β-Ga2O3 [C2/m], Li on Ga's site next to interstitial H, on the Ga site with 4 O neighbours at a mean 1.84 Å, net spin 1 μB at charge 0 and 0 μB at charge -1 by HISS (remark: the host also self-traps holes; from an extrapolated curve; such barriers missed their lab check, and real ones can be far lower) → classical capture barrier from the configuration-coordinate curves (hole capture at charge -1) 0.07 eV
beta-Si$_3$N$_4$, H at an interstitial site adjacent to H at an interstitial site, net spin 0 μB at charge +2 and 1 μB at charge +1 by HSE (remark: one charge is never the lowest (negative U); the pair isn't bound at some charges; one vibration describes it poorly; such barriers missed their lab check, and real ones can be far lower) → classical capture barrier from the configuration-coordinate curves (hole capture at charge +1) 0.07 eV
zircon-type HfSiO$_4$, Hf-site Fe, net spin 7 μB at charge +1 and 6 μB at charge 0, in a metastable form at charge 0 by HSE (remark: the carrier changes its orbital on the way; from an extrapolated curve; such barriers missed their lab check, and real ones can be far lower) → classical capture barrier from the configuration-coordinate curves (hole capture at charge 0) 0.15 eV, Marcus capture barrier (hole capture at charge 0) 0.14 eV
monoclinic HfO$_2$ [P2$_1$/c], O vacancy adjacent to Hf-site Si, on the O site with 3 Hf neighbours at a mean 2.08 Å, net spin 1 μB at charge +1 and 0 μB at charge 0, in a metastable form at charge 0 by HISS (remark: one charge is never the lowest (negative U); such barriers missed their lab check, and real ones can be far lower) → classical capture barrier from the configuration-coordinate curves (electron capture at charge +1) 0.01 eV, Marcus capture barrier (electron capture at charge +1) 0.00 eV
2H-AlN, H at an interstitial site adjacent to Al-site Ti, net spin 0 μB at charge +2 and 1 μB at charge +1, in a metastable form at charge +2 by DD-r²SCAN (remark: one charge is never the lowest (negative U); the pair isn't bound at some charges; from an extrapolated curve; such barriers missed their lab check, and real ones can be far lower) → classical capture barrier from the configuration-coordinate curves (electron capture at charge +2) 2.42 eV
c-BN, B-site C, net spin 0 μB at charge +1 and 1 μB at charge 0 by DD-r²SCAN (remark: one charge is never the lowest (negative U); from an extrapolated curve; such barriers missed their lab check, and real ones can be far lower) → classical capture barrier from the configuration-coordinate curves (electron capture at charge +1) 0.22 eV, Marcus capture barrier (electron capture at charge +1) 0.15 eV, Marcus capture barrier (hole capture at charge 0) 1.22 eV
rutile TiO$_2$, Ti-site Os, net spin 1 μB at charge -1 and 0 μB at charge -2 by r²SCAN (remark: the spin is unsure; depends on the cell's size; such barriers missed their lab check, and real ones can be far lower) → classical capture barrier from the configuration-coordinate curves (electron capture at charge -1) 0.04 eV, Marcus capture barrier (electron capture at charge -1) 0.04 eV
wurtzite ZnO [P6$_3$mc], O vacancy adjacent to Zn-site Mg, net spin 0 μB at charge +2 and 1 μB at charge +1 by DD-r²SCAN (remark: one charge is never the lowest (negative U); the pair isn't bound at some charges; such barriers missed their lab check, and real ones can be far lower) → classical capture barrier from the configuration-coordinate curves (hole capture at charge +1) 0.32 eV
cubic diamond (C), single vacancy adjacent to a substitutional S atom, net spin 1 μB at charge -1 and 0 μB at charge -2 by HISS (remark: such barriers missed their lab check, and real ones can be far lower) → classical capture barrier from the configuration-coordinate curves (electron capture at charge -1) 1.35 eV, Marcus capture barrier (electron capture at charge -1) 0.49 eV
ZrHfO$_4$ [Pc], H at an interstitial site adjacent to Zr-site Al, net spin 1 μB at charge -1 and 0 μB at charge -2, in a metastable form at charge -2 by HSE (remark: one charge is never the lowest (negative U); such barriers missed their lab check, and real ones can be far lower) → classical capture barrier from the configuration-coordinate curves (electron capture at charge -1) 0.16 eV
MgO [Fm-3m], Os on Mg's site, net spin 1 μB at charge +1 and 0 μB at charge 0 by HSE (remark: the carrier changes its orbital on the way; such barriers missed their lab check, and real ones can be far lower) → classical capture barrier from the configuration-coordinate curves (electron capture at charge +1) 0.69 eV, Marcus capture barrier (electron capture at charge +1) 0.69 eV, Marcus capture barrier (hole capture at charge 0) 1.17 eV
ZrSiO$_4$ [I4$_1$/amd], Si vacancy, net spin 0 μB at charge -2 and 1 μB at charge -3, in a metastable form at charge -3 by r²SCAN (remark: one charge is never the lowest (negative U); such barriers missed their lab check, and real ones can be far lower) → classical capture barrier from the configuration-coordinate curves (electron capture at charge -2) 0.07 eV, Marcus capture barrier (electron capture at charge -2) 0.07 eV
cubic GaSb, Ga vacancy, net spin 1 μB at charge -2 and 0 μB at charge -3 by HISS (remark: such barriers missed their lab check, and real ones can be far lower) → classical capture barrier from the configuration-coordinate curves (electron capture at charge -2) 0.12 eV, Marcus capture barrier (electron capture at charge -2) 0.26 eV, Marcus capture barrier (hole capture at charge -3) 0.35 eV
wurtzite GaN, N self-interstitial adjacent to Ga-site Fe, net spin 4 μB at charge 0 and 3 μB at charge -1 by HISS (remark: such barriers missed their lab check, and real ones can be far lower) → classical capture barrier from the configuration-coordinate curves (electron capture at charge 0) 0.33 eV, Marcus capture barrier (electron capture at charge 0) 0.30 eV, Marcus capture barrier (hole capture at charge -1) 2.39 eV
diamond cubic Si [Fd$\bar{3}$m], substitutional C atom adjacent to a substitutional Bi atom, net spin 1 μB at charge 0 and 0 μB at charge -1 by HSE (remark: from an extrapolated curve; such barriers missed their lab check, and real ones can be far lower) → classical capture barrier from the configuration-coordinate curves (hole capture at charge -1) 1.44 eV
tetragonal TiSrO$_3$, Ti-site Hg, net spin 1 μB at charge -1 and 0 μB at charge -2 by HSE (remark: one charge is never the lowest (negative U); the carrier changes its orbital on the way; depends on the cell's size; may include a distortion of the host itself; such barriers missed their lab check, and real ones can be far lower) → classical capture barrier from the configuration-coordinate curves (electron capture at charge -1) 0.41 eV, Marcus capture barrier (electron capture at charge -1) 0.45 eV, Marcus capture barrier (hole capture at charge -2) 0.00 eV